Calculated properties

Within ωB97M-V//r²SCAN+rVV10, (cyclopentadienyl)tris(dimethylamido)hafnium adsorbed on a full inhibitor layer of butylphosphonic acid (bound by BuPO3H2 + OH* → PC4H10O3* + H2O; 3.4 per nm²) on a-SiO₂ (4.1 OH/nm²) (surface cell area 1.45 nm²) (remark: not checked against measurements; one patch of a glass that a learned potential made; the slab has a lower form) is found to have a molecular adsorption energy (negative if bound) of -0.94 eV.